We ran DFT (PBEsol) on Sn(Si) in LaMn2BSi2 (space group No. 123) (1 of 8 replaced) and found that its DOS within ~0.4 eV of EF is 0.615 states/eV per atom, its spin polarisation in the vicinity of the Fermi level is -17.49 %, its net magnetic moment of the simulation cell (spin only) is 4.447 μ_B and its maximum spin magnetic moment on a single atom is 0.638 μ_B.